Calculations on rhombohedral ScAcO<sub>3</sub> (space group No. 167) with r²SCANh yield a calculated E<sub>g</sub>^dir of 5.54 eV, a calculated band gap in the presence of spin-orbit coupling of 5.51 eV, a ρ of 7.71 g cm⁻³ and an energy above the convex hull of competing phases of 7 meV atom⁻¹.